Computed values

| Formula | Symmetry | Method | Mass per unit volume [g/cm³] | Energy relative to the most stable decomposition products [meV per atom] | Cohesive energy (E_coh) [eV per atom] |
|---|---|---|---|---|---|
| CeZr2N4 | R-3m | r2SCAN | 6.79 | 41 | 6.65 |